Ba2AlO3Br (space group P4/nmm) / GAM / mean high-frequency relative permittivity 3.808 / zero-frequency electronic refractive index (directional average) 1.951 / Δn (ne − no) -0.029
Li2GeSe2Te (space group Imm2), +3% biaxial strain in the (001) plane, other dimensions held / DFT-PBEsol (remark: doubtful) / mean high-frequency relative permittivity 6.763 / zero-frequency electronic refractive index (directional average) 2.601
corundum-type indium(III) oxide, +1.5% biaxial strain in the (11-20) plane / HLE16 / mean high-frequency relative permittivity 3.986 / zero-frequency electronic refractive index (directional average) 1.996; vs measured: unstrained In2O3 (Ia-3): electronic permittivity = 3.95; unstrained In2O3 (cubic, Tl2O3 type, Ia-3): refractive index = 2.08 (at 589.3 nm)
Cu2SiS2Te (space group Imm2), at 8 GPa / DFT-r2SCAN (remark: doubtful) / mean high-frequency relative permittivity 9.041 / zero-frequency electronic refractive index (directional average) 3.007
SrYAuSTe2 (space group Cmcm), on the lattice of SrLaAuSTe2 / DFT-PBEsol (remark: doubtful) / mean high-frequency relative permittivity 10.08 / zero-frequency electronic refractive index (directional average) 3.175
Cs2KRbAu2P2 (space group Pm) / DFT-r2SCAN (remark: doubtful) / mean high-frequency relative permittivity 6.107 / zero-frequency electronic refractive index (directional average) 2.471
K2TlPO4 (space group I-42m) / HLE16 / mean high-frequency relative permittivity 2.489 / zero-frequency electronic refractive index (directional average) 1.578 / Δn (ne − no) 0.074
K2SnZn2Te4 (space group C2/m) / DFT-PBEsol (remark: doubtful) / mean high-frequency relative permittivity 8.956 / zero-frequency electronic refractive index (directional average) 2.993
Al3GaS6 (space group P1) / DFT-r2SCAN / mean high-frequency relative permittivity 4.727 / zero-frequency electronic refractive index (directional average) 2.174
RbCu2AgTeSe (space group Cm) / DFT-PBEsol / mean high-frequency relative permittivity 6.200 / zero-frequency electronic refractive index (directional average) 2.490
MgHgSi2As3P (space group P1) / DFT-PBEsol (remark: doubtful) / mean high-frequency relative permittivity 13.07 / zero-frequency electronic refractive index (directional average) 3.616
Rb3YI6 (space group R-3) / HLE16 / mean high-frequency relative permittivity 2.525 / zero-frequency electronic refractive index (directional average) 1.589 / Δn (ne − no) 0.022